Simulation summary

According to PBE0-D3(BJ)//ωB97X-D3(BJ), dissociative electron attachment to gas-phase OsF2 yielding F⁻ and OsF (remark: not checked against measurements; includes a large, rough spin-orbit shift) has a thermochemical threshold energy at 0 K of 2.01 eV.

At the PBE0-D3(BJ)//ωB97X-D3(BJ) level, the gas-phase dissociative ionization e⁻ + GaMe(PH3) → GaMe⁺ + PH3 + 2 e⁻ (remark: not checked against measurements) shows a thermochemical threshold energy at 0 K of 7.88 eV.

According to ωB97M-V//ωB97X-D3(BJ), the electron-induced dipolar dissociation of gaseous SiOF into F⁻ and SiO⁺ (remark: not checked against measurements) has a thermochemical threshold energy at 0 K of 11.64 eV.

At the B2GP-PLYP-D3(BJ)//ωB97X-D3(BJ) level, the gas-phase ion-pair formation e⁻ + ZrCl3(OtBu) → ZrCl3⁻ + OtBu⁺ (rearranged) + e⁻ (remark: not checked against measurements; a ground state's spin is unsure; spin-contaminated) shows a thermochemical threshold energy at 0 K of 9.85 eV.

At the ωB97M-V//ωB97X-D3(BJ) level, the electron-impact fragmentation of CuCl(NH3) gas into the anion CuCl⁻ and the cation NH3⁺ (remark: not checked against measurements) shows a thermochemical threshold energy at 0 K of 10.57 eV.

At the B2GP-PLYP-D3(BJ)//ωB97X-D3(BJ) level, the gas-phase ion-pair formation e⁻ + GaH(PH3) → GaH⁻ + PH3⁺ + e⁻ (remark: not checked against measurements) shows a thermochemical threshold energy at 0 K of 9.87 eV.

At the B2GP-PLYP-D3(BJ)//ωB97X-D3(BJ) level, the H⁻ + HOCH2CH2O⁺ (rearranged) ion-pair channel of gas-phase HOCH2CH2OH under electron impact (parent molecule: ethylene glycol) (remark: not checked against measurements) shows a thermochemical threshold energy at 0 K of 10.32 eV.

At the B2GP-PLYP-D3(BJ)//ωB97X-D3(BJ) level, the gas-phase ion-pair process e⁻ + Rh(OH)2 → Rh(OH)⁺ + OH⁻ + e⁻ (remark: not checked against measurements; a ground state's spin is unsure) shows a thermochemical threshold energy at 0 K of 9.95 eV.

According to CCSD(T)//ωB97X-D3(BJ), the gas-phase dissociative ionization e⁻ + BMe2(iPr) → BMe2 + iPr⁺ + 2 e⁻ (remark: not checked against measurements) has a thermochemical threshold energy at 0 K of 11.53 eV.

At the B2GP-PLYP-D3(BJ)//ωB97X-D3(BJ) level, the electron-attachment-induced fragmentation of vapor-phase HfCl4(CO) into HfCl3(CO)⁻ and neutral Cl (remark: not checked against measurements) shows a thermochemical threshold energy at 0 K of 2.60 eV.

According to r2SCAN-D4//ωB97X-D3(BJ), the gas-phase dissociative electron attachment e⁻ + HfF(NMe2) → HfF + NMe2⁻ (remark: not checked against measurements) has a thermochemical threshold energy at 0 K of 3.27 eV.

At the PBE0-D3(BJ)//ωB97X-D3(BJ) level, dissociative electron attachment to gas-phase SiH2BrI yielding Br⁻ and SiH2I (remark: not checked against measurements) shows a thermochemical threshold energy at 0 K of 0.53 eV.

According to PBE0-D3(BJ)//ωB97X-D3(BJ), the gas-phase dissociative ionization e⁻ + AgCl(CNMe) → AgCl⁺ + CNMe + 2 e⁻ (CNMe: methyl isocyanide) (remark: not checked against measurements) has a thermochemical threshold energy at 0 K of 11.60 eV.

According to ωB97M-V//ωB97X-D3(BJ), the gas-phase dissociative ionization e⁻ + BBr2 → BBr⁺ + Br + 2 e⁻ (remark: not checked against measurements) has a thermochemical threshold energy at 0 K of 12.31 eV.

At the ωB97M-V//ωB97X-D3(BJ) level, the electron-attachment-induced fragmentation of vapor-phase BH(OH)2 into B(OH)2⁻ and neutral H (remark: not checked against measurements) shows a thermochemical threshold energy at 0 K of 3.99 eV.

According to PBE0-D3(BJ)//ωB97X-D3(BJ), the gas-phase ion-pair formation e⁻ + GeEt3Cl → GeEt3⁺ + Cl⁻ + e⁻ (remark: not checked against measurements) has a thermochemical threshold energy at 0 K of 6.99 eV.

According to PBE0-D3(BJ)//ωB97X-D3(BJ), the gas-phase dissociative ionization e⁻ + SiMe3(NEt2) → SiMe2(NEt2) + CH3⁺ + 2 e⁻ (remark: not checked against measurements) has a thermochemical threshold energy at 0 K of 13.70 eV.

According to PBE0-D3(BJ)//ωB97X-D3(BJ), the electron-induced cleavage of a free RuCl(CO)4 molecule into neutral RuCl(CO)3, the CO⁺ fragment ion and 2 outgoing electrons (remark: not checked against measurements) has a thermochemical threshold energy at 0 K of 15.12 eV.

At the PBE0-D3(BJ)//ωB97X-D3(BJ) level, the gas-phase dissociative electron attachment e⁻ + HfCpF2 → HfF2⁻ + Cp (remark: not checked against measurements) shows a thermochemical threshold energy at 0 K of 3.53 eV.

At the r2SCAN-D4//ωB97X-D3(BJ) level, the gas-phase dissociative ionization e⁻ + GaMe2(NEt2) → GaMe2 + NEt2⁺ (rearranged) + 2 e⁻ (remark: not checked against measurements) shows a thermochemical threshold energy at 0 K of 8.39 eV.

According to r2SCAN-D4//ωB97X-D3(BJ), the gas-phase ionizing electron–Rh(OAc)3 collision yielding Rh(OAc)2 + OAc⁺ + 2e (fragment ion rearranged) (remark: not checked against measurements) has a thermochemical threshold energy at 0 K of 11.08 eV.

According to PBE0-D3(BJ)//ωB97X-D3(BJ), electron-impact cracking of IrH(CO)3 gas to Ir(CO)3⁺ + H + 2e⁻ (remark: not checked against measurements) has a thermochemical threshold energy at 0 K of 11.01 eV.

According to CCSD(T)//ωB97X-D3(BJ), electron-impact cracking of YCl3(CO) gas to YCl2(CO)⁺ + Cl + 2e⁻ (remark: not checked against measurements) has a thermochemical threshold energy at 0 K of 11.64 eV.

At the B2GP-PLYP-D3(BJ)//ωB97X-D3(BJ) level, electron-impact cracking of GeCl(NH2)3 gas to Ge(NH2)3⁺ + Cl + 2e⁻ (remark: not checked against measurements) shows a thermochemical threshold energy at 0 K of 10.25 eV.

According to PBE0-D3(BJ)//ωB97X-D3(BJ), dissociative ionization of gaseous Rh(CO) to Rh + CO⁺ + 2 e⁻ by electron impact (remark: not checked against measurements; a ground state's spin is unsure; an atom's spin-orbit lowering may be too small) has a thermochemical threshold energy at 0 K of 16.17 eV.

At the CCSD(T)//ωB97X-D3(BJ) level, the gas-phase dissociative electron attachment e⁻ + SiH2I → SiHI⁻ + H (remark: not checked against measurements) shows a thermochemical threshold energy at 0 K of 1.01 eV.

According to CCSD(T)//ωB97X-D3(BJ), the gas-phase ion-pair formation e⁻ + AlMe(NMe3) → Al(NMe3)⁺ + CH3⁻ + e⁻ (remark: not checked against measurements) has a thermochemical threshold energy at 0 K of 7.55 eV.

According to r2SCAN-D4//ωB97X-D3(BJ), the gas-phase dissociative electron attachment e⁻ + MoCp(OH)2 → MoCp(OH)⁻ + OH (remark: not checked against measurements; a ground state's spin is unsure) has a thermochemical threshold energy at 0 K of 3.47 eV.

According to r2SCAN-D4//ωB97X-D3(BJ), the electron-induced dipolar dissociation of gaseous CHFBrI into F⁻ and CHBrI⁺ (remark: not checked against measurements) has a thermochemical threshold energy at 0 K of 9.06 eV.

According to B2GP-PLYP-D3(BJ)//ωB97X-D3(BJ), the gas-phase dissociative ionization e⁻ + BH2(SiH3) → BH2⁺ + SiH3 + 2 e⁻ (remark: not checked against measurements) has a thermochemical threshold energy at 0 K of 11.78 eV.

According to r2SCAN-D4//ωB97X-D3(BJ), the gas-phase dissociative electron attachment e⁻ + Se(vinyl) → Se⁻ + C2H3 (remark: not checked against measurements) has a thermochemical threshold energy at 0 K of 1.15 eV.

According to B2GP-PLYP-D3(BJ)//ωB97X-D3(BJ), the electron-attachment-induced fragmentation of vapor-phase FeH(CO)4 into Fe(CO)4⁻ and neutral H (remark: not checked against measurements; spin-contaminated) has a thermochemical threshold energy at 0 K of 1.01 eV.